Calculated properties

| compound | symmetry | theory | bulk modulus K calculated within the RPA [GPa] |
|---|---|---|---|
| Ge1 Sc3 Se2 | Immm | the RPA on the bulk modulus (on r2SCAN's orbitals) | 86 |
| Re3 W1 Zr2 | P6_3/mmc | the RPA on the bulk modulus (on r2SCAN's orbitals) | 250 |